DFT results

crystal & case & functional & remark & result \\
\hline
a-Al2O3 with an OH site density of 7.2 sites/nm² & reaction C5H7O2* + H* → Hacac at a full inhibitor layer of acetylacetone (enol) (bound by Hacac + OH* → C5H7O2* + H2O; 3.6 per nm²), 1.11 nm² cell & transition-state theory on HSE06-D3(BJ)//r²SCAN+rVV10 & r2SCAN+rVV10 missed its lab check on layers' densities and losses; one patch of a glass that a learned potential made; the loss may only thin the layer; the slab has a lower form & log10 of the net rate per site in s⁻¹, ignoring competing reactions (150 °C) 1.9; log10 of the net rate per site in s⁻¹, ignoring competing reactions (250 °C) 4.0; log10 of the net rate per site in s⁻¹, ignoring competing reactions (350 °C) 5.5; log10 of the net rate per site in s⁻¹, ignoring competing reactions (450 °C) 6.6 \\
bare W(110) & reaction [C8H19O3P]* + Mo(CO)6 → [C8H19O3P]Mo(CO)5* + CO at a full inhibitor layer of octylphosphonic acid (bound by OctPO3H2 → PC8H18O3* + ½ H2; 5.4 per nm²), 1.48 nm² cell, gas at 10 Pa & transition-state theory on r²SCAN+rVV10 & not checked against measurements; from a constrained structure, not a true saddle; the final products' energy is unknown; with estimated vibrations & log10 of the net rate per site in s⁻¹, ignoring competing reactions (150 °C) -80.2; log10 of the net rate per site in s⁻¹, ignoring competing reactions (250 °C) -65.4; log10 of the net rate per site in s⁻¹, ignoring competing reactions (350 °C) -55.2 \\
hydroxylated m-ZrO2(-111) with 4.5 bridging OH/nm² & reaction O-H* + HfCp(NMe2)3 → O-Hf(NMe2)3* + CpH (HfCp(NMe2)3 = (cyclopentadienyl)tris(dimethylamido)hafnium), 1.33 nm² cell, gas at 10 Pa & transition-state theory on rev-vdW-DF2//r²SCAN+rVV10 & this method missed its lab check on sticking probabilities; a lower, reacted state exists; includes a rearrangement of the surface; other bonds change too; with estimated vibrations & log10 of the net rate per site in s⁻¹, ignoring competing reactions (150 °C) -2.5; log10 of the net rate per site in s⁻¹, ignoring competing reactions (250 °C) -3.2; log10 of the net rate per site in s⁻¹, ignoring competing reactions (350 °C) -3.6; log10 of the net rate per site in s⁻¹, ignoring competing reactions (450 °C) -3.9 \\
SiOCH model surface of methylated a-SiO2 (2.8 Si-CH3/nm², 1.4 OH/nm²) & reaction O-H* + Ru(EtCp)2 → O-Ru(EtCp)* + EtCpH (Ru(EtCp)2 = bis(ethylcyclopentadienyl)ruthenium), 1.45 nm² cell, gas at 10 Pa & transition-state theory on rev-vdW-DF2//r²SCAN+rVV10 & this method missed its lab check on sticking probabilities; a higher saddle may lie on the way; one patch of a glass that a learned potential made; the product can fall back, so it assumes a further step that takes 1 s; the slab may have a lower form & log10 of the net rate per site in s⁻¹, ignoring competing reactions (150 °C) -17.8; log10 of the net rate per site in s⁻¹, ignoring competing reactions (250 °C) -13.6; log10 of the net rate per site in s⁻¹, ignoring competing reactions (350 °C) -10.9; log10 of the net rate per site in s⁻¹, ignoring competing reactions (450 °C) -9.3 \\
a-Ta2O5 with an OH site density of 4.7 sites/nm² & reaction MoF6 → MoF5* + F* (with one of the surface's O pulled off it and onto the Mo in the product's settled form), 1.27 nm² cell, gas at 10 Pa & transition-state theory on optB88-vdW//r²SCAN+rVV10 & r2SCAN+rVV10 missed its lab check on sticking probabilities; includes a surface proton's move; one patch of a glass that a learned potential made; the product can fall back, so it assumes a further step that takes 1 s; the slab has a lower form; with estimated vibrations & log10 of the net rate per site in s⁻¹, ignoring competing reactions (150 °C) 3.4; log10 of the net rate per site in s⁻¹, ignoring competing reactions (250 °C) 2.3; log10 of the net rate per site in s⁻¹, ignoring competing reactions (350 °C) -0.2; log10 of the net rate per site in s⁻¹, ignoring competing reactions (450 °C) -2.1 \\
bare Ru(0001) slab & reaction RuCp2 → C10H9Ru* + H* (by C-H scission; RuCp2 = bis(cyclopentadienyl)ruthenium) at a full inhibitor layer of butanal (bound by butanal → C4H7O* + ½ H2; 3.8 per nm²), 1.57 nm² cell, gas at 10 Pa & transition-state theory on r²SCAN+rVV10 & not checked against measurements; assumes that the H is carried off; the inhibitors move aside, over an unknown barrier; with estimated vibrations & log10 of the net rate per site in s⁻¹, ignoring competing reactions (150 °C) -12.1; log10 of the net rate per site in s⁻¹, ignoring competing reactions (250 °C) -9.9; log10 of the net rate per site in s⁻¹, ignoring competing reactions (350 °C) -8.3 \\
amorphous Si3N4 with surface densities of 4.3 NH2 and 4.3 NH per nm² & reaction [C2H3O2]* + MoO2(acac)2 → acac* + [C2H3O2]MoO2(acac) (MoO2(acac)2 = bis(acetylacetonato)dioxomolybdenum) at a full inhibitor layer of acetic acid (bound by AcOH + NH2* → C2H3O2* + NH3; 4.3 per nm²), 1.16 nm² cell, gas at 10 Pa & transition-state theory on r²SCAN+rVV10 & not checked against measurements; a higher saddle may lie on the way; from a constrained structure, not a true saddle; its edge-sharing tetrahedra may be unusually reactive; one patch of a glass that a learned potential made; the slab has a lower form; with estimated vibrations & log10 of the net rate per site in s⁻¹, ignoring competing reactions (150 °C) -28.2; log10 of the net rate per site in s⁻¹, ignoring competing reactions (250 °C) -23.6; log10 of the net rate per site in s⁻¹, ignoring competing reactions (350 °C) -20.5 \\
a-InGaZnO4 with an OH site density of 6.9 sites/nm² & reaction MoO2Cl2 → MoO2Cl* + Cl*, 1.16 nm² cell, gas at 10 Pa & transition-state theory on rev-vdW-DF2//r²SCAN+rVV10 & this method missed its lab check on sticking probabilities; no saddle was found; one patch of a glass that a learned potential made; the adsorbed molecule has a nearly broken bond; the product can fall back, so it assumes a further step that takes 1 s; the slab has a lower form & log10 of the net rate per site in s⁻¹, ignoring competing reactions (150 °C) 4.3; log10 of the net rate per site in s⁻¹, ignoring competing reactions (250 °C) 4.1; log10 of the net rate per site in s⁻¹, ignoring competing reactions (350 °C) 1.7; log10 of the net rate per site in s⁻¹, ignoring competing reactions (450 °C) -0.3 \\